First-principles data

| Crystal | Symmetry | Case | experiment | Method | Remark | Result |
|---|---|---|---|---|---|---|
| Ba3Sr3Pb2SbGe3 | C2 | -1% biaxial strain in the (010) plane | - | SevenNet-l3i5 (machine-learned potential) | - | energy difference ΔE with respect to the unstrained lattice 1.049 meV/atom; ⟨σ_∥⟩ (tension positive) -0.479 GPa |
| TaVPt8 | Cmmm, orthorhombic | - | - | PBEsol | - | average volume per atom 15 Å^3/atom |
| TiRuCu | I4mm | - | - | PBEsol | - | ΔE_f -0.2 eV/atom |
| xenon | Fmmm, orthorhombic | - | - | PET-OMat-S+D3(BJ) (machine-learned potential) | - | average volume per atom 68 Å^3/atom |
| Pd5AuAgIn5 | Cm, monoclinic | -1% biaxial strain in the (100) plane | - | r2SCAN | - | average volume per atom 20 Å^3/atom |
| Lu2Rh5B4 | Fmmm, orthorhombic | - | - | PBEsol | - | ΔE_f -0.7 eV/atom |
| ordered Na0.8K0.2I | R-3m, rhombohedral | on the lattice of Na4AgI5 | - | r2SCAN | - | conduction-band effective mass 0.29 m₀ |
| La2Ir4GaPb3 | P-4m2, tetragonal | - | - | r2SCAN+SOC | - | average volume per atom 22 Å^3/atom |
| Li5PSe | P4/mmm | on the lattice of Li5PS | - | vdW-DF3-opt2 | - | conduction-band effective mass 0.48 m₀ |
| Fe2Pt3Pd2 | C2/m | - | - | PBEsol | - | N(E) within ~0.2 eV of E_F 1.016 states/eV per atom; spin polarization near the Fermi level -26.93 %; maximum local spin moment 3.037 μB |
| MgHg2SSe2 | P3m1, trigonal | - | - | PET-OMat-S (machine-learned potential) | without LO-TO splitting | highest phonon wavenumber at q = 0 (without LO–TO splitting) 218 cm^-1 |
| Ti3MoC4 | I4/mmm, tetragonal | - | - | r2SCAN+SOC | - | N(E) within ~0.2 eV of E_F 0.287 states/eV per atom |
| NbGe2O6 | P-31m, trigonal | - | - | PBEsol | - | polycrystalline Poisson's ratio ν (Hill average) 0.279; v_L (polycrystal) 8.081 km/s; polycrystalline transverse sound velocity 4.477 km/s; θ_D from elastic constants 685.2 K |
| zinc tin trioxide | P4/mbm, tetragonal | - | ZnSnO3 (phase not stated): band gap = 3.5 eV (1e+20 carriers per cm³) | HSE06 | - | theoretical band-gap energy 2.0 eV |
| Cs2Al2Se3S | Pm | - | - | PBEsol | - | conduction-band effective mass 0.32 m₀ |
| LiTl2CoF6 | C2/c, monoclinic | - | - | PBE+U | - | lattice parameter along the a axis 9.867 Å; b-axis lattice constant 6.389 Å; c-axis lattice parameter 9.869 Å; conventional-cell β 103.7 degrees |
| MgMn2SSe2 | Imm2 | on the lattice of MgZn2SSe2 | - | PBEsol | - | B_0 63 GPa |
| TaPt | Pmma, orthorhombic | - | - | PBEsol | - | ΔE_f -0.6 eV/atom |
| KBaHgSb | P-43m | - | - | LDA | - | theoretical minimum direct band gap 1.121 eV |
| IrPd | I41/amd, tetragonal | - | - | LDA | - | N(E) within ~0.2 eV of E_F 1.077 states/eV per atom; average v_F 4.107 10⁵ m/s |
| Al5N2PAs2 | R3m, rhombohedral | R3m order with 30% unlike pairs | - | r2SCAN | - | average volume per atom 17 Å^3/atom |
| SrB2S4 | R-3, rhombohedral | +3% biaxial strain in the (0001) plane | - | r2SCAN | - | theoretical band-gap energy 3.3 eV |
| AlSCl | R3m | +1.6% uniaxial strain along [11-20] | - | HLE17 | - | E_onset (α = 10 μm⁻¹) 5.720 eV; reflectance at 589 nm 9.472 %; 589 nm refractive index 1.889; optical extinction coefficient at a wavelength of 589 nm 0.000; 193 nm refractive index 2.792; optical extinction coefficient at a wavelength of 193 nm 0.341 |
| Y2Pt5P2 | P4/mmm, tetragonal | on the lattice of Y2Rh5P2 | - | HSE06 | - | theoretical band-gap energy 0.0 eV |